Calculated properties

- tantalum(III) nitride in P-62m, iodine interstitial migration, parallel to [001], the direction of highest diffusivity, in 1 bar HI + 1 bar H2, treated as a dilute solid solution with no compound phases, at equilibrium I replaces one N and pushes it off its site: RPBE + harmonic transition-state theory on rescaled r²SCAN geometries and vibrations (remark: not checked against measurements; the small cell strains the interstitial, raising its energy; the small cell strains the saddle, raising its energy; one saddle of the network is mostly a move of host atoms, with an assumed prefactor; a lower path may have been missed) log10 P (permeability in atoms/m/s, T = 100 °C) -201.2, log10 P (permeability in atoms/m/s, T = 400 °C) -104.3, log10 P (permeability in atoms/m/s, T = 800 °C) -59.3